Calculated properties

Q: What does r2SCAN+D3(BJ) give for InGa3Te2Se2 (space group P3m1) (-4.5% biaxial strain in the (0001) plane)?
A: The computed smallest direct gap is 0.327 eV.

Task: estimate the GW (G0W0 from LDA) result for TiSiO4 (space group F-43m).
Answer: computed smallest direct gap 7.372 eV

Task: estimate the r2SCAN result for O5SnW (space group C2).
Answer: computed smallest direct gap 2.830 eV

Q: What does PBE+D3(BJ) give for ordered InP0.75As0.25 (space group Cm) (+1% (010) biaxial strain, out-of-plane dimension fixed)?
A: The computed smallest direct gap is 0.193 eV.

Task: estimate the HSE06@PBE result for Cd5MgSe3Te3 (space group P3m1) (-0.5% uniaxial strain parallel to [0001]).
Answer: computed smallest direct gap 1.066 eV

Task: estimate the r2SCAN result for AlBP2 (space group P3m1) (with the lattice vectors of GaBP2).
Answer: computed smallest direct gap 1.568 eV

Task: estimate the LDA result for AlGa3InP5 (space group Cm) (with the lattice vectors of InGa3AlAs5).
Answer: computed smallest direct gap 0.333 eV

Q: What does HSE06 give for a 2D sheet of BSb (+3.6% in-plane biaxial strain)?
A: The computed smallest direct gap is 0.688 eV.

Task: estimate the PBE0@PBE result for CGe2O2 (space group I-4m2) (+1% (001) biaxial strain, out-of-plane dimension fixed).
Answer: computed smallest direct gap 3.410 eV

Task: estimate the PBEsol result for cubic CaO3Ti (P = 8 GPa).
Answer: computed smallest direct gap 2.372 eV
Measurements on CaO3Ti (orthorhombic perovskite, Pnma) at ambient pressure find a smallest direct gap of 3.5 eV (Gamma-Gamma, approximate).

Task: estimate the HSE06 result for cubic BaO3Ti (space group Pm-3m) (+2% uniaxial strain parallel to [001]).
Answer: computed smallest direct gap 3.250 eV
Experimentally, unstrained BaO3Ti (Pm-3m) has a band gap of 3.41 eV (thermal gap from high-temperature equilibrium conductivity (above 600 C), conductivity minimum vs PO2).

Task: estimate the vdW-DF-cx result for monoclinic InSe.
Answer: computed smallest direct gap 1.034 eV
Measurements on InSe (layered) find a smallest direct gap of 1.42 eV (optical).

Q: What does HSE06 give for Pb4SSe2Te (space group C2/m) (+2% uniaxial deformation along [010], cell otherwise fixed)?
A: The computed smallest direct gap is 0.870 eV.

Task: estimate the HSE06@PBE result for antifluorite Na2Te.
Answer: computed smallest direct gap 2.718 eV

Task: estimate the HSE06@PBE result for ordered In0.5Ga0.5Se (space group P-6m2) (biaxial ε_∥ = +0.8%, (0001) plane).
Answer: computed smallest direct gap 1.090 eV

Task: estimate the HSE06@PBE result for ferroelectric LiNbO3 (P = 3 GPa).
Answer: computed smallest direct gap 5.558 eV
As measured, LiNbO3 (R3c) at ambient pressure has a smallest direct gap of 3.8 eV (single crystal, optical absorption).